Simulation summary

[r2SCAN+rVV10] NbWS₂Se₂ (P6̄m2, hexagonal), substitutional nitrogen on the selenium site (N_Se), dopant: N, 25%: D(E) averaged from about 0.4 eV below to about 0.4 eV above EF = 0.231 states/eV per atom
[rev-vdW-DF2] SnGeSSe (Pm): length of lattice vector a = 4.417 Å, lattice parameter b = 3.939 Å, c-axis length = 11.11 Å, density = 5.196 g cm⁻³, nearest-neighbor distance averaged over all atoms = 2.553 Å, angle between the a and c axes of the conventional cell = 90.27 deg
[rSCAN] LaYAl2O6 (R32) (remark: doubtful: it includes the strain energy of another functional's geometry): formation energy = -3.6 eV atom⁻¹
[PBE0@PBE] SrPbCl4 (R-3m), (11-20) surface, 5.0 Å film: computed band gap = 6.0 eV
[MACE-MPA-0 (machine-learned potential)] WC-type niobium nitride (112̄0) surface (P6̄m2, hexagonal), slab thickness = 13.3 Å: surface energy per unit area = 2.4 J m⁻²
[DFT (PBEsol)] Mg₄Si₃GeN₈ (P1, triclinic) (remark: doubtful: it includes the strain energy of another functional's geometry): E_mix (ref. MgGeN₂ and MgSiN₂, both Pna21) = 3.532 meV atom⁻¹
[DFT-LDA] GaAlB4N6 (Cm), neutral N vacancy (site 4 of 6), 36-atom cell (remark: doubtful): total spin magnetic moment of the cell = 0.480 μ_B, largest atomic spin magnetic moment = 0.083 μ_B
[DFT (PBEsol)] Ta₂CrSi₆ (001) surface (C222, orthorhombic), slab thickness = 6.5 Å (remark: doubtful): work function φ = 4.0 eV